Compound & Space group & Case & Theory & Remark & Be 1s core-electron binding energy shift (ΔCEBE) relative to the pristine lattice [eV] \\
\hline
wurtzite beryllium oxide & P63mc & vacancy-vacancy pair (V_O–V_O), charge 0, atom: Be with 2 O at 1.65 Å, 1.6 Å from the defect & HSE06 ΔSCF on r2SCAN geometries & such values missed their lab check, which had only other elements & -0.94 \\